Simulation summary

Within MACE-MPA-0 (machine-learned potential), tetragonal Fe$_2$CuPt (space group P4/mmm, no. 123) is found to have a V/N of 13 Å³ per atom.